Calculations on the reaction O-[C5H13O2Si]* + Hf(NEtMe)4 → O-Hf(NEtMe)3* + [C5H13O2Si]NEtMe* (Hf(NEtMe)4 = tetrakis(ethylmethylamido)hafnium) at a full inhibitor layer of trimethoxy(propyl)silane (bound by Si(nPr)(OMe)3 + H* → SiC5H13O2* + CH4O; 2.5 per nm²), less one molecule per cell, on amorphous HfO2 surface bearing 6.7 OH groups per nm² (in-plane cell area 1.19 nm²) with optB88-vdW//r²SCAN+rVV10 (remark: not checked against measurements; an unconfirmed saddle; crowded by its periodic images; one patch of a glass that a learned potential made) yield an activation barrier relative to the adsorbed state of 1.83 eV. With r²SCAN+rVV10, we obtain for the reaction iPrOH → OiPr* + H* (by O-H scission; iPrOH = isopropanol) on clean Ru(0001) (in-plane cell area 1.01 nm²) (remark: this method missed its lab check on barriers) an activation barrier relative to the adsorbed state of 0.75 eV and a transition-state energy relative to the separated reactants of -0.34 eV. With HSE06-D3(BJ)//r²SCAN+rVV10, we obtain for the etch step (*Si)2(*SiCl)GeCl → the surface without it + GeCl2(g) (GeCl2 leaving, with its neighbour's Cl; Ge in place of the reacting Si atom) on Si(100)-(2×1), with one Cl on each dimer atom (1.18 nm² cell) (remark: r2SCAN+rVV10 missed its lab check on barriers; a spin crossing wasn't calculated; for the first to leave a perfect terrace; the products lie above the transition state; the saddle covers only part of the step) a reaction barrier of 3.53 eV. With HSE06-D3(BJ)//r²SCAN+rVV10, we obtain for the reaction N-SiH2I* + N → N-SiHI* + NH (hydrogen abstraction by a radical; following N-H* + SiH2I2 → N-SiH2I* + HI; the grafted Si is bonded to one NH of the surface) on β-Si3N4(0001) surface with 6.0 NH2/nm² and 6.0 NH/nm² (A_cell = 1.50 nm²) (remark: not checked against measurements) an activation energy Ea measured from the adsorbed state of 0.43 eV, a transition-state energy relative to the separated reactants of 0.35 eV, a transition-state energy relative to the adsorbed products of 0.37 eV and an effective activation barrier E_eff (maximum height of any state above any preceding state, desorption included) of 0.43 eV. Calculations on the ligand transfer F* + Si(CH3)4 → CH3* + SiF(CH3)3, which hands CH3 to a top Al atom (originally bonded to 3 O and 3 F) on (0001) surface of fluorinated α-Al2O3, 15.3 F atoms/nm² (1.37 nm² slab cell) with rev-vdW-DF2//r²SCAN+rVV10 (remark: r2SCAN+rVV10 missed its lab check on barriers; a surface atom is also pulled from its site) yield an Ea from the adsorbed state of 3.10 eV, a transition-state energy relative to the separated reactants of 2.86 eV, an ETS − E_products(ads) of 1.31 eV and a max_(i<j) (Ej − Ei) along the reaction path, including desorption of 3.10 eV. With ωB97M-V//r²SCAN+rVV10, we obtain for the reaction W(CO)6 → W(CO)5* + CO (neutral ligand's displacement) on α-cristobalite SiO2(101) surface with a single-silanol density of 4.9 nm⁻² (in-plane supercell area 1.63 nm²) (remark: not checked against measurements) an Ea from the adsorbed state of 1.56 eV, a transition-state energy relative to the separated reactants of 0.98 eV, a barrier for the back reaction of the adsorbed products of 0.82 eV and a ΔE‡_overall, largest rise from any state to a subsequent one, desorption step included of 1.56 eV. With ωB97M-V//r²SCAN+rVV10, we obtain for the reaction Cl* + H* → HCl(g) (recombinative desorption; both atoms leave one Ge atom) with both atoms from the first of two neighbouring top atoms that aren't dimerised (GeH-Cl and SnH-H) on otherwise H-covered Ge(001) with a (2×1) reconstruction (in-plane supercell area 2.56 nm²) (remark: r2SCAN+rVV10 missed its lab check on barriers) an energy barrier of 2.21 eV and a barrier for the back reaction of the adsorbed products of 0.96 eV. Calculations on the reaction N2H4(g) → N2H3* + H* (dissociative adsorption; N2H3 goes to the Al atom and H to the N atom) at two bonded surface atoms (bare Al and bare N) on clean AlN(10-10) (1.23 nm² cell) with ωB97M-V//r²SCAN+rVV10 (remark: r2SCAN+rVV10 missed its lab check on barriers) yield an Ea from the adsorbed state of 0.54 eV, a transition-state energy relative to the separated reactants of -2.07 eV and a backward reaction barrier of 1.64 eV. With rev-vdW-DF2//r²SCAN+rVV10, we obtain for the reaction CHO2* → CHO* + O* at a full inhibitor layer of HCOOH (bound by HCOOH → CHO2* + ½ H2; 7.2 per nm²) on clean Mo(110) (in-plane cell area 1.54 nm²) (remark: r2SCAN+rVV10 missed its lab check on layers' densities and losses) an energy barrier of 1.65 eV. With optB88-vdW//r²SCAN+rVV10, we obtain for the reaction Ru(chd)(CO)3 → Ru(chd)(CO)2* + CO* (Ru(chd)(CO)3 = tricarbonyl(1,3-cyclohexadiene)ruthenium) at a full inhibitor layer of butanethiol (bound by BuSH → C4H9S* + ½ H2; 5.6 per nm²) on clean TiN(100) surface (in-plane cell area 1.78 nm²) (remark: not checked against measurements; from a constrained structure, not a true saddle; its electronic state is in doubt; the reference layer relaxed to a lower form) an activation barrier relative to the adsorbed state of 6.89 eV. Calculations on the reaction MoO2(acac)2 → C10H13MoO6* + H* (by C-H scission; MoO2(acac)2 = bis(acetylacetonato)dioxomolybdenum) on clean W(110) (in-plane cell area 1.48 nm²) with r²SCAN+rVV10 (remark: this method missed its lab check on barriers; other bonds change too; the adsorbed molecule has a nearly broken bond) yield an activation barrier relative to the adsorbed state of 0.00 eV. Calculations on the reaction I* + H* → HI(g) (recombinative desorption) at two top atoms that surface each other across a trough (Si-I and Ge-H) on otherwise H-saturated Si(110) (in-plane supercell area 1.25 nm²) with rev-vdW-DF2//r²SCAN+rVV10 (remark: r2SCAN+rVV10 missed its lab check on barriers; no saddle was found) yield an energy barrier of 2.79 eV.